hexagonal tin zinc telluride SnZnTe2 in P-6m2
functional: rev-vdW-DF2
formation energy: -0.16 eV/atom

orthorhombic Pb2TeSe in Pmc2_1
functional: rev-vdW-DF2
formation energy: -0.45 eV/atom

hexagonal WSiC2 in P6_3mc
functional: PET-OMat-S (machine-learned potential)
formation energy: 0.30 eV/atom

trigonal WMoS2Te2 in P3m1
functional: optB86b-vdW
formation energy: -0.51 eV/atom